Calculated properties

With r2SCAN, we obtain for half-Heusler RuHfSb a states at the Fermi level of 1.12 per eV per atom.

With r2SCAN, we obtain for Lu3Co intermetallic in Pnma an energy of formation of -0.1 eV per atom.